r2SCAN+rVV10 run on adsorbate-free cubic-phase TaN(100) with structural distortion, Cl atom (in Cl2In; bonded to In, and to Ta of the surface; one of 2 alike) of reacted InCl3 (split into Cl2In (on Ta) and Cl (on Ta)), surface coverage 0.65 nm⁻² (remark: the thin slab distorts; the surface is metastable, as it has a lower form; other products may be lower) finished: bond length Cl-In = 2.80 Å, bond length Cl-Ta (to the surface) = 2.46 Å, height above the adsorbate-free surface's top heavy atom = 1.9 Å